First-principles data

BEEF-vdW predicts that RuCu2Al3 (space group P-3m1) has a mean density of states in a window of roughly ±0.2 eV centred on E_F of 0.321 states/eV per atom, a G_H of 61.62 GPa, an E_VRH of 161.6 GPa, an elastic stiffness coefficient c11 of 262.3 GPa, an elastic stiffness coefficient c12 of 100.5 GPa and an elastic stiffness coefficient c13 of 72.44 GPa.

DFT (PBEsol) gives Nb2PtNi (space group P21/m) (on the lattice of Hf2PtNi) a mean density of states in a window of roughly ±0.2 eV centred on E_F of 1.108 states/eV per atom.

DFT (PBEsol) predicts that Hf₅RhRu₄ (space group #123) (biaxially strained by -1% in the (001) plane) (remark: doubtful) has a mean density of states in a window of roughly ±0.2 eV centred on E_F of 0.404 states/eV per atom.

r2SCAN meta-GGA predicts that HfWTi₃C₅ (space group #160) (P = 2 GPa) has a mean density of states in a window of roughly ±0.2 eV centred on E_F of 0.216 states/eV per atom.

SCAN+rVV10 predicts that Ag₂Cd₂InGa (space group #6) (biaxially strained by +2.4% in the (001) plane) has a mean density of states in a window of roughly ±0.2 eV centred on E_F of 0.316 states/eV per atom.

PBEsol+SOC gives TiFeNi₂ (space group #139) (at the lattice parameters of TiFePt₂) (remark: doubtful) a mean density of states in a window of roughly ±0.2 eV centred on E_F of 0.956 states/eV per atom, a largest atomic spin magnetic moment of 2.594 Bohr magnetons and a highest atom-resolved orbital moment m_L in absolute value of 0.083 Bohr magnetons.

r2SCAN meta-GGA gives RhSn2 (space group I4/mcm) a mean density of states in a window of roughly ±0.2 eV centred on E_F of 0.380 states/eV per atom.

r2SCAN meta-GGA predicts that Fe₂PtAl₃ (space group #123) ([100] axis strained by +2%, remaining dimensions unchanged) has a mean density of states in a window of roughly ±0.2 eV centred on E_F of 0.678 states/eV per atom, a spin polarisation near the Fermi level of -42.82 %, a largest atomic spin magnetic moment of 1.981 Bohr magnetons and a σ_uniaxial (tensile > 0) of -8.466 GPa.

SG4 gives La₂AgHg (space group #225) (remark: doubtful) a mean density of states in a window of roughly ±0.2 eV centred on E_F of 1.163 states/eV per atom.

AM05 gives Nb7Ru (space group Im-3m) (+1.5% uniaxial strain along [001]) a mean density of states in a window of roughly ±0.2 eV centred on E_F of 1.122 states/eV per atom.

r2SCAN+rVV10 predicts that MgMnCoPt (space group #216) has a mean density of states in a window of roughly ±0.2 eV centred on E_F of 0.775 states/eV per atom, an avg. Fermi velocity v_F of 2.829 10⁵ m/s, a spin polarisation near the Fermi level of -54.31 % and a largest atomic spin magnetic moment of 3.737 Bohr magnetons.

SCAN predicts that MnSi₂ (space group #225) has a mean density of states in a window of roughly ±0.2 eV centred on E_F of 0.433 states/eV per atom, an avg. Fermi velocity v_F of 6.299 10⁵ m/s, a spin polarisation near the Fermi level of -24.55 % and a largest atomic spin magnetic moment of 2.052 Bohr magnetons.

HSE06 hybrid DFT gives TiCo (space group #123) (at the lattice parameters of TiIr) (remark: doubtful) a mean density of states in a window of roughly ±0.2 eV centred on E_F of 0.454 states/eV per atom, a spin polarisation near the Fermi level of 8.33 % and a largest atomic spin magnetic moment of 1.837 Bohr magnetons.

DFT (PBEsol) gives BaAu₂AlGa (space group #25) a mean density of states in a window of roughly ±0.2 eV centred on E_F of 0.581 states/eV per atom.

LAK predicts that AgSnBi₂Te₄ (space group #10) (P = 8 GPa) has a mean density of states in a window of roughly ±0.2 eV centred on E_F of 0.378 states/eV per atom.

r2SCAN meta-GGA gives Eu4Sb2O (space group I4/mmm) (+1.6% biaxial strain in the (001) plane) (remark: doubtful: the average over energy may be far from the value at the Fermi level itself, and can even change the other way) a mean density of states in a window of roughly ±0.2 eV centred on E_F of 0.360 states/eV per atom.